We ran BLYP+U on tetragonal WBaO4 (remark: doubtful) and found that its average electron effective mass is 1.65 m0.
When MgHgCd2Se4 [I-4] (1 + 1 superlattice) is calculated with GGA-PBEsol, the average electron effective mass is 0.06 m0.